Calculated properties

Task: estimate the r2SCAN with HSE06 band edges result for a boron dopant on a germanium site (B$_{\mathrm{Ge}}$) in B20 RuGe (growth conditions most conducive to defect formation).
Answer: energy of defect formation with the Fermi level at the gap centre 1.43 eV